Within r2SCAN meta-GGA, the (1 0 0) surface of Au1 Cu2 S4 Si1 (space group I4̄2m, #121) (t_film = 5.4 Å) is found to have an average distance from each atom to its closest neighbor of 2.165 angstrom, a vertical distance between the film's topmost and bottommost nuclei of 5.298 angstrom and a shortest interatomic contact of 2.074 angstrom.
Within r2SCAN meta-GGA, the (112̄0) surface of intermetallic LaYZn₂In₂ (space group P3̄m1, #164) (t_film = 9.3 Å) is found to have an average distance from each atom to its closest neighbor of 2.843 angstrom, a vertical distance between the film's topmost and bottommost nuclei of 7.268 angstrom and a shortest interatomic contact of 2.694 angstrom.